{"formula": "Na3Mn2PuS6", "sg": "C2/m", "xc": "r2SCAN", "average volume of sodium atoms by Bader partitioning [Å^3]": 9.2, "average volume of manganese atoms by Bader partitioning [Å^3]": 11.0, "average volume of plutonium atoms by Bader partitioning [Å^3]": 18.6, "average volume of sulfur atoms by Bader partitioning [Å^3]": 29.3}
{"formula": "Sr2Pt2Zn3", "sg": "C2/m", "xc": "r2SCAN", "average volume of strontium atoms by Bader partitioning [Å^3]": 20.0, "average volume of platinum atoms by Bader partitioning [Å^3]": 27.8, "average volume of zinc atoms by Bader partitioning [Å^3]": 18.7}
{"formula": "CaAgAl3", "sg": "Cmcm", "xc": "r2SCAN", "average volume of calcium atoms by Bader partitioning [Å^3]": 14.6, "average volume of silver atoms by Bader partitioning [Å^3]": 31.8, "average volume of aluminum atoms by Bader partitioning [Å^3]": 18.6}
{"formula": "Pb6MoO6(BO3)2", "sg": "Cmcm", "xc": "r2SCAN+rVV10", "average volume of lead atoms by Bader partitioning [Å^3]": 23.7, "average volume of molybdenum atoms by Bader partitioning [Å^3]": 11.2, "average volume of boron atoms by Bader partitioning [Å^3]": 1.5, "average volume of oxygen atoms by Bader partitioning [Å^3]": 15.1}